At the DFT (r2SCAN) level, polar orthorhombic (Pca21) Hf0.5Zr0.5O2 (clamped to the polar phase's (011) plane at +2% biaxial strain, in its own lowest orientation, one quasi-random Hf16Zr16O64 cell) (remark: not checked against measurements) shows a ΔE relative to the polar Pca2_1 film of 0.0 meV per formula unit.
At the hybrid DFT (HSE06) level, an iridium dopant on a zinc site (IrZn) in ordered Mg₀.₅Zn₀.₅Se (P-4m2) (ordered alloy) (remark: a charge may not be stable) shows a most positive thermodynamically stable charge state of 2 e.
According to DFT (r2SCAN), Au on Zn's site in wurtzite ZnO (P63mc) (net spin 1 μB at charge 0 and 0 μB at charge -1) (remark: such barriers missed their lab check, and real ones can be far lower) has a classical electron-capture energy barrier from the crossing of the configuration-coordinate curves, initial charge 0 of 0.00 eV, a ΔE_b for e⁻ capture (Marcus), initial charge state 0 of 0.00 eV and a non-radiative hole-capture barrier by Marcus theory, starting from charge state -1 of 0.01 eV.
According to DFT (LDA), RP Ba₅Ti₄O₁₃ (stress-free, space group Fmm2, the ideal Ruddlesden-Popper cell's axes a ≤ b) (remark: not checked against measurements) has a mean metal–anion–metal bridging angle between octahedra of 175.9 degrees and a largest deviation of α, β or γ from 90° of 0.1 degrees.
According to LC-ωPBE-D3(BJ)/SMD//B3LYP-D4 with no outer waters, the aqueous conversion of [RuO2(C4H4O6)(H2O)] (trigonal bipyramidal, triplet, ligand bound by 1 alcohol O and 1 carboxyl O, protonated at alcohol O and carboxyl O) to [RuO(C4H4O6)(OH)2] (square pyramidal, singlet, ligand bound by 2 alcohol O, protonated at carboxyl O ×2) (balanced by liquid water; ligand, in any protonation state: L-tartrate) (remark: not checked against measurements) has a standard Gibbs free energy change at 25 °C of -5.6 kJ mol⁻¹.
According to HSE06 on r²SCAN geometries, a Ga atom (neighbours O at 1.80, 1.81, 1.83 and 1.93 Å; nearest metal Ga at 2.82 Å; 2.68 Å from the defect) at an O vacancy (charge +2; the missing O was bonded to 2 Ga; nearest metals Ga at 1.9 Å, Ga at 2.7 Å, Ga at 2.8 Å, In at 2.8 Å and Ga at 3.1 Å) in amorphous In-Ga oxide (In:Ga = 1:2) (remark: such values missed their lab check; a learned potential made the glass) has a ⁷¹Ga C_Q of 25.6 MHz and an asymmetry η_Q of the quadrupole coupling tensor of 0.26.
According to r²SCAN ΔSCF on r²SCAN+rVV10 geometries, an N atom (bonded to 2 C and Zr) of intact adsorbed ZrCp(NMe2)3 on clean (-111) face of HfO₂ in the monoclinic phase (surface concentration Γ = 0.76 nm⁻²) (remark: not checked against measurements) has a N 1s core-level binding-energy shift relative to N bonded to 2 C and Zr in gaseous ZrCp(NMe2)3, averaged over 3 such atoms of -0.31 eV, an initial-state part of the N 1s shift (relative to N bonded to 2 C and Zr in gaseous ZrCp(NMe2)3, a mean over 3 such atoms) of 0.73 eV and a final-state (screening) part of the N 1s shift (relative to N bonded to 2 C and Zr in gaseous ZrCp(NMe2)3, a mean over 3 such atoms) of -1.04 eV.
According to DFT-PBEsol, a vacancy–manganese defect pair (VTi–MnTi) in rock-salt TiN (in the lowest-lying minimum on its diffusion path) (remark: not checked against measurements) has a solute local moment of 0.9 μB and a defect-induced change in total magnetic moment of 0.7 μB.
At the ωB97M-V//r²SCAN+rVV10 level, the ligand transfer F* + SiI(CH3)3 → I* + SiF(CH3)3, which hands I to the added Al atom (originally bonded to 5 F) on α-AlF3(01-12) with one added AlF3 unit (1.92 nm² cell) (remark: r2SCAN+rVV10 missed its lab check on barriers; a higher saddle may lie on the way; a lower path may exist; the barrier may be largely the molecule's release from another site) shows an energy barrier from the adsorbed state of 1.75 eV, a transition state energy with respect to the separated reactants of 0.74 eV and a reverse barrier from the adsorbed products of 1.47 eV.
According to r²SCAN+rVV10, the band of the bend of OH bonded to Hf and two Zr (the lower in wavenumber of 2 such; one mode per cell) at the reacting site after the step O-H* + HfCl4 → O-HfCl3* + HCl on OH-terminated monoclinic ZrO₂(001) (7.5 bridging OH nm⁻²) (cell area 1.1 nm²) (remark: such values missed their lab check in r2SCAN+rVV10; the product may have lower forms; less sure, as it couples to atoms that were held) has an ω_harm of 582 cm^-1.
At the LAK on r²SCAN geometries level, a Ga atom (bonded to 4 O; 3.26 Å from the defect) at an O vacancy holding two H (charge +2; as one H on metal and a hydroxyl; the missing O was bonded to 3 Ga; nearest metals Ga at 1.7 Å, Ga at 2.1 Å, Ga at 2.9 Å, Ga at 3.3 Å and Ga at 3.4 Å) in a-Ga₂O₃ (remark: such values missed their lab check; a learned potential made the glass) shows a ⁷¹Ga C_Q of -21.1 MHz.
At the r²SCAN+rVV10 level, one H2O molecule in amorphous CaMgSi2O6 (at one cell's bottleneck, centred 1.93 Å from the nearest atom of the undisturbed glass, closest contact H to O 1.53 Å) (remark: a learned potential made the glass; bonds of the glass change; for the intact gas, which may also react with the glass; a lower path may be missing) shows a length of the activated jump of 1.0 Å, a max net atomic shift over the hop (glass atoms only) of 2.0 Å, a single-jump E_a from the less stable side (coarser settings) of 0.15 eV and an E_TS − E(deeper site) for that single hop at coarser settings of 0.58 eV.
At the TASK level, an O vacancy with added 2 F near the interface of SiO2 on GaN(1-100) (0.7 Å into the amorphous SiO2 from interface 1) (remark: one site in one model; the same calculation in HSE06 missed its lab check) shows a Fermi level position above the GaN VBM where the stable charge state changes between +1 and 0 of 0.50 eV.
According to DFT (r2SCAN), a Zn atom (bonded to 5 O; 3.39 Å from the defect) at interstitial H (charge -1; as H on metal; nearest metals Zn at 1.6 Å, Zn at 1.8 Å, Zn at 3.0 Å, Zn at 3.0 Å and Zn at 3.2 Å) in amorphous Ga-Zn oxide (Ga:Zn = 1:5) (remark: such values missed their lab check; a learned potential made the glass; usually not the lowest form at this charge) has a nuclear quadrupole coupling constant C_Q of ⁶⁷Zn of 17.9 MHz and an asymmetry η_Q of the quadrupole coupling tensor of 0.20.
According to G0W0@ωB97X-D3(BJ)//ωB97X-D3(BJ), gaseous Mo(PMe3) (name: (trimethylphosphine)molybdenum) (remark: not checked against measurements; a ground state's spin is unsure) has an electron binding energy of occupied level 7, numbered downward from the highest with degenerate levels taken together of 12.4 eV, an electron binding energy of occupied level 8, numbered downward from the highest with degenerate levels taken together of 14.3 eV, an electron binding energy of occupied level 9, numbered downward from the highest with degenerate levels taken together of 14.7 eV, an electron binding energy of occupied level 10, numbered downward from the highest with degenerate levels taken together of 15.4 eV, an electron binding energy of occupied level 11, numbered downward from the highest with degenerate levels taken together of 15.8 eV and an electron binding energy of occupied level 12, numbered downward from the highest with degenerate levels taken together of 18.3 eV.
At the HSE06 on r²SCAN geometries level, an In atom (bonded to 6 O at 2.14 to 2.32 Å) in amorphous In-Zn mixed oxide with a molar In-to-Zn ratio of 1:3 (quenched structure 7, no defects) (remark: such values missed their lab check, which had only other elements; a learned potential made the glass) shows a ¹¹⁵In C_Q of 91 MHz.
According to DFT (r2SCAN), a C vacancy with added 2 H near the interface of nitrided SiO2 on the polar faces of 4H-SiC (3.8 Å into the 4H-SiC from interface 1, the Si face, (0001), of 4H-SiC against nitrided SiO2) (remark: one site in one model; not checked against measurements) has a passivation reaction energy referenced to H₂ molecules, with the Fermi level at midgap of 4H-SiC (negative = exothermic) of -0.29 eV.
According to RPBE at r²SCAN's lattice, Sc on Si's site next to Si on C's site in 4H-SiC (P63mc) (4H polytype, charge +3, Cs symmetry, local vibrational mode: the highest of 3, mostly of atoms other than the defect's Si, in a phonon gap) (remark: its lab check passed, but had no case like this) has a harmonic vibrational wavenumber of 691 cm^-1.
According to RPBE//r²SCAN+rVV10, the etch step SF6(g) → F (on 2 Ta) + 4 F (each on 3 Ta) + SF (on 4 Ta) (SF6 breaking its S-F bond) on clean Ta(110) (1.23 nm² surface cell) (remark: not checked against measurements) has a ΔE_ads before reaction (negative if bound) of 0.11 eV and a reaction energy from the separated reactants to the product of -13.75 eV.
According to RPBE on r²SCAN geometries, an iron dopant on a nitrogen site (Fe_N) in V₂N (P-31m) (most stable of the symmetry-inequivalent sites) (remark: not checked against measurements) has a solution energy of Fe relative to bulk Fe and N₂ of 4.81 eV.
According to rev-vdW-DF2, the band of the C-O stretch of CO bonded to Mo (the 3rd highest in wavenumber of 3 such; one mode per cell) at the reacting site after the step Mo(CO)6 → Mo(CO)5* + CO* on clean W(110) (cell area 1.1 nm²) (remark: the product may have lower forms) has an average length of the bonds undergoing the stretching vibration of 1.158 Å.
According to DFT-PBEsol, a cluster of 5 Ti atoms on a MoTe₂ monolayer (lowest-energy structure found, unreacted with the surface) (remark: the same calculation in r2SCAN+rVV10 missed its lab check) has an E_b/n relative to isolated adatoms (positive = attractive) of 1.52 eV, an excess energy per atom relative to the bulk metal of 1.93 eV, an E_b/n relative to isolated gas-phase atoms (positive = bound) of 3.89 eV and a fragmentation energy into adsorbed clusters of 3 and 2 atoms of 2.53 eV.
At the rev-vdW-DF2 level, an ordered monolayer of the alkene C12H7F17 (Ge-H* + R-CH=CH2 → Ge-CH2CH2R*, R = 1H,1H,2H,2H-perfluorodecyl) on Ge(111) with a full monolayer of atomic H in atop positions (areal density 2.41 nm⁻², 1-molecule supercell) (remark: this kind of calculation missed its lab check) shows a monolayer height, measured from the uncoated surface's highest atom to the molecules' highest atom with H omitted of 11.9 Å.
According to transition-state theory on RPBE with rev-vdW-DF2's prefactor, a single silicon adatom on a bare RuO₂(110) surface (remark: the same calculation in r2SCAN+rVV10 missed its lab check on barriers; the slab's magnetism may be an artefact) has a k_hop,2 per path, second-easiest direction (T = 25 °C) of 1.4e-15 s⁻¹, a k_hop,2 per path, second-easiest direction (T = 100 °C) of 4.4e-10 s⁻¹, a k_hop,2 per path, second-easiest direction (T = 250 °C) of 0.00084 s⁻¹ and a k_hop,2 per path, second-easiest direction (T = 400 °C) of 2.6 s⁻¹.